Simulation summary

WMo2NiB3 (space group Cmcm) by r2SCAN => modulus of rigidity 205 GPa, Young's modulus 510 GPa
La3 O6 Y1 (space group Ia-3) by r2SCAN+rVV10 => modulus of rigidity 45 GPa, Young's modulus 121 GPa
Ge1 O1 Sc1 (space group P4/nmm) by r2SCAN => modulus of rigidity 26 GPa, Young's modulus 71 GPa
Hf2 In1 Tc1 (space group Fm-3m) by r2SCAN+rVV10 => modulus of rigidity 48 GPa, Young's modulus 131 GPa
Hg1 Ru1 Sc2 (space group Fm-3m) by r2SCAN => modulus of rigidity 33 GPa, Young's modulus 90 GPa
Ni2 O9 V4 (space group Cc) by r2SCAN+U => modulus of rigidity 89 GPa, Young's modulus 233 GPa
InGa3O6 (space group Cm) by r2SCAN => modulus of rigidity 66 GPa, Young's modulus 175 GPa
As2 Ge2 Zr5 (space group Cmce) by r2SCAN => modulus of rigidity 45 GPa, Young's modulus 121 GPa
Hf2 N4 Th1 (space group Cmcm) by r2SCAN => modulus of rigidity 129 GPa, Young's modulus 325 GPa
TmRh4Ge2 (space group Pnma) by r2SCAN => modulus of rigidity 66 GPa, Young's modulus 179 GPa
Ge1 Ir2 Tb2 (space group C2/c) by r2SCAN => modulus of rigidity 42 GPa, Young's modulus 115 GPa
Cu2 Mg1 S3 Se1 Si1 (space group Pmn21) by r2SCAN => modulus of rigidity 29 GPa, Young's modulus 77 GPa
Pd3 Pt2 Sb1 (space group Cmmm) by r2SCAN => modulus of rigidity 43 GPa, Young's modulus 119 GPa
Ga7AlO12 (space group P-1) by r2SCAN => modulus of rigidity 84 GPa, Young's modulus 218 GPa
Cd5 Sr6 (space group Immm) by r2SCAN => modulus of rigidity 13 GPa, Young's modulus 33 GPa
N1 Nb1 Zr1 (space group P4/nmm) by r2SCAN => modulus of rigidity 105 GPa, Young's modulus 271 GPa
Mn2 Nb1 S6 (space group P-31m) by r2SCAN+rVV10 => modulus of rigidity 22 GPa, Young's modulus 55 GPa
Ni2Al3 (space group I4/mmm) by r2SCAN => modulus of rigidity 70 GPa, Young's modulus 183 GPa; vs lab value: Ni2Al3 (P-3m1): Young's modulus = 224 GPa
C1 Si1 Ti3 (space group Pm-3m) by r2SCAN => modulus of rigidity 42 GPa, Young's modulus 116 GPa
Bi1 Pr2 Sn3 (space group Cmmm) by r2SCAN => modulus of rigidity 32 GPa, Young's modulus 80 GPa
CaPdIn5 (space group P4/mmm) by r2SCAN => modulus of rigidity 26 GPa, Young's modulus 67 GPa
Cl1 Cu1 O2 Sr2 (space group R-3m) by r2SCAN+rVV10 => modulus of rigidity 21 GPa, Young's modulus 55 GPa
Cu3 Mn1 Pt4 (space group R-3m) by r2SCAN => modulus of rigidity 78 GPa, Young's modulus 207 GPa
Mn3 O8 Pb2 (space group C2/m) by r2SCAN+rVV10 => modulus of rigidity 40 GPa, Young's modulus 103 GPa